According to DFT (PBEsol), an In-on-Pb substitution in α-lead difluoride (space group No. 62) (12.5% In-doped) has a cell spin magnetic moment of 1 Bohr magnetons and a maximum atom-resolved spin moment of 0.301 Bohr magnetons. According to DFT (PBE), a Li-on-Au substitution in AuIrMo6 (space group No. 200) (1/4 substitution) (remark: doubtful: the average over energy may be far from the value at the Fermi level itself, and can even change the other way) has an average DOS within approximately ±0.4 eV of the Fermi level of 1.016 states/eV per atom. According to PBE+D3(BJ), VMo2WS8 (space group No. 8) has an average volume per atom of 17.0 A^3/atom. According to revPBE, the (110) face of Pd (palladium) (space group No. 225) (thickness t = 7.0 Å) has an average DOS within approximately ±0.2 eV of the Fermi level of 2.294 states/eV per atom. At the DFT (PBEsol) level, Hg4AuAg3Te4I4 (space group No. 6) shows an average volume per atom of 32.8 A^3/atom. At the DFT (PBE) level, ScInGe2O7 (space group C2) shows a m_h* (harmonic average over directions) of 1.572 m₀. At the DFT (PBEsol) level, Ta2Si3C5 (space group No. 156) shows an average DOS within approximately ±0.4 eV of the Fermi level of 0.242 states/eV per atom. At the r2SCAN+rVV10 level, GaScBa2O4F2 (space group No. 139) shows a Θ_D (elastic) of 507.1 K. At the hybrid DFT (HSE06) level, the GaIn2AsSb2(11-20) surface (space group No. 156) (thickness t = 6.6 Å) shows an ionisation energy of 5.09 eV. At the DFT (PBE) level, ZnCuSe2 (space group No. 160) shows a calculated VBM–CBM gap of 0.00 eV. At the DFT (PBEsol) level, the Au2Ba(11-20) surface (space group No. 191) (thickness t = 9.6 Å) shows a work function φ of 3.22 eV. According to PBE+D3(BJ), a neutral Al vacancy (4-fold site) in Al2GaB3N6 (space group No. 8) (36-atom supercell, elemental reference states) has an E_f of 5.61 eV. At the HSE06@PBE level, the AlGa2Sb3(11-20) surface (space group No. 156) (thickness t = 4.4 Å) shows a calculated VBM–CBM gap of 1.70 eV. According to revTPSS, a N-on-O substitution (next to 2 Al and 2 Hf) in TiHfAl4O10 (space group No. 38) (5% N-doped) has a cell spin magnetic moment of 1 Bohr magnetons and a maximum atom-resolved spin moment of 0.483 Bohr magnetons. According to DFT (PBE), Sr2MgReO6 (space group Fm-3m) has a maximum atom-resolved spin moment of 0.410 Bohr magnetons. At the DFT (PBEsol) level, a neutral As vacancy (site 2 of 7) in Al2Ga5As7 (space group No. 8) (42-atom supercell, elemental reference states) shows an E_f of 3.09 eV. According to WC, the zincblende gallium monoarsenide(110) surface (thickness t = 16.1 Å) has an ionisation energy of 4.83 eV. Experiment gives the (110) surface of GaAs (F-43m) an ionisation energy of 5.5 eV (zinc blende, single crystal, (110) face, cleaved in UHV). According to r2SCAN+rVV10, the RuTeSe(010) surface (space group No. 31) (thickness t = 18.5 Å) has an ionisation energy of 4.76 eV. At the DFT (r2SCAN) level, a thin film exposing the (110) face of FeCo (roughly 10 Å in thickness, outermost Fe sites occupied by Ga) shows a work function φ of 4.60 eV. According to rev-vdW-DF2, a two-dimensional (2D) nanosheet of tetragonal plumbous oxide (thickness of 3 layers) has a cleaving energy of 0.29 J m-2. At the PBE+D3(BJ) level, BiLiCl2Br2 (space group No. 65) shows an average volume per atom of 28.3 A^3/atom. According to DFT (PBEsol), the SiGe2N4(010) surface (space group No. 11) (thickness t = 7.6 Å) has a conduction band minimum below the vacuum level of 4.90 eV. At the SevenNet-0 (machine-learned potential) level, SnAlCuO4 (space group No. 74) shows a ΔE_f of -1.66 eV/atom. According to DFT (PBE), NbTaV2O8 (space group No. 21) has a ΔE_f of -2.58 eV/atom. According to PBE+D3, CdZn4SSe4 (space group Imm2) (remark: doubtful: it includes the strain energy of another functional's geometry) has a ΔE_f of -0.64 eV/atom. According to PET-OMat-S (machine-learned potential), ordered SnSe0.5S0.5 (space group No. 123) has a highest Γ-point phonon frequency of the simulation cell of 97.87 1/cm. According to DFT (PBE), Tl2GeCl3I3 (space group No. 160) has an average volume per atom of 36.8 A^3/atom. According to DFT (LDA), a two-dimensional (2D) nanosheet of CuI (cuprous iodide) (space group No. 156) (thickness of 3 layers) has a m_h* (harmonic average over directions) of 0.418 m₀. According to DFT (PBE), the Pd2CoFe(110) surface (space group No. 47) (thickness t = 6.6 Å) has a work function φ of 4.84 eV. According to PET-OMat-S (machine-learned potential), AlTi4Si4Ge3 (space group No. 5) has a B_0 of 120 GPa. At the DFT (PBEsol) level, the MnNbBaAs2(100) surface (space group No. 119) (thickness t = 8.0 Å) (remark: doubtful) shows a net magnetization of 0.34 μB/atom. According to DFT (r2SCAN), hexagonal FeGe (space group P6/mmm) (remark: doubtful: it includes the strain energy of another functional's geometry) has a ΔE_f of 0.02 eV/atom.